Calculated properties

intermetallic Co3Cu in P-6m2, #187; PET-OMat-S (machine-learned potential); ΔHf: 0.07 eV atom⁻¹
TiZr3S2Se6 in C2/m, #12; BEEF-vdW (remark: doubtful: it includes the strain energy of another functional's geometry); ΔHf: -1.33 eV atom⁻¹
titanium gallium sulfide Ti6Ga2S in Fm-3m, #225; MACE-MPA-0 (machine-learned potential); ΔHf: -0.47 eV atom⁻¹
Ga3In4N6Sb in R3m, #160; HSE06 hybrid DFT (remark: doubtful: it includes the strain energy of another functional's geometry); ΔHf: 0.04 eV atom⁻¹